Calculated properties

a rearranged form of fluorinated β-Ga2O3(010), with terminal F and bridging F, after replacing 2.9 O per nm² by 2 F each (1.37 nm² slab cell) was studied in r²SCAN+rVV10 (remark: a rebuilt layer, which a real surface needn't reach; from a provisional projection), where its bond-averaged ICOHP before surface treatment for the surviving backbonds to F and O of a surface Ga atom to which the treatment attaches 1 new F equals -4.77 eV and its average ICOHP of intact back bonds to F and O after modification, for surface Ga bonded to 1 added F equals -4.89 eV. Within r²SCAN+rVV10, a rearranged F-bearing amorphous HfO2 surface at an adsorbed HF coverage of 5.0 nm⁻² (1.20 nm² slab cell) (remark: a rebuilt layer, which a real surface needn't reach; from a provisional projection; one patch of a glass that a learned potential made) is found to have a bond-averaged ICOHP before surface treatment for the surviving backbonds to F and O of a surface Hf atom to which the treatment attaches 1 new F of -4.99 eV and an average ICOHP of intact back bonds to F and O after modification, for surface Hf bonded to 1 added F of -4.72 eV. Within r²SCAN+rVV10, the rearranged, fluorinated (110) surface of rutile TiO2 with terminal and bridging fluorine, after adsorbing 3.5 molecules of HF per square nanometer (1.15 nm² slab cell) (remark: a rebuilt layer, which a real surface needn't reach; from a provisional projection; sensitive to the slab's thickness) is found to have a bond-averaged ICOHP before surface treatment for the surviving backbonds to F and O of a surface Ti atom to which the treatment attaches 1 new F of -4.28 eV and an average ICOHP of intact back bonds to F and O after modification, for surface Ti bonded to 1 added F of -4.06 eV. Within r²SCAN+rVV10, fluorinated rutile SnO2(110) (4.7 terminal F/nm², 4.7 bridging F/nm²) after replacement of 1.6 O/nm² with 2 F each (1.29 nm² slab cell) (remark: a rebuilt layer, which a real surface needn't reach; from a provisional projection; sensitive to the slab's thickness) is found to have a mean ICOHP of the intact back bonds to F, O before the modification (lifted surface Sn bonded to 2 F of the added atoms) of -4.30 eV and a mean ICOHP of the intact back bonds to F, O after the modification (lifted surface Sn bonded to 2 F of the added atoms) of -4.21 eV. F-bearing a-Al2O3 in a rearranged geometry after 1:2 exchange of O for F at 0.9 O sites/nm² (1.11 nm² slab cell) was studied in r²SCAN+rVV10 (remark: from a provisional projection; one patch of a glass that a learned potential made), where its bond-averaged ICOHP before surface treatment for the surviving backbonds to F and O of a surface Al atom to which the treatment attaches 1 new F equals -5.48 eV and its average ICOHP of intact back bonds to F and O after modification, for surface Al bonded to 1 added F equals -5.66 eV.